Calculated properties

Formula; Symmetry; Theory; Result
ReF4; Fdd2; r²SCAN+rVV10; theoretical direct band gap 2.27 eV
BiLa2NaO6; P21/c; r2SCAN; cell volume per atom 15 Å³/atom
FeO2H2Cl; P-421m; r2SCAN; energy above the convex hull of competing phases 52 meV per atom
C2N2S4; C2; HSE06; theoretical direct band gap 3.61 eV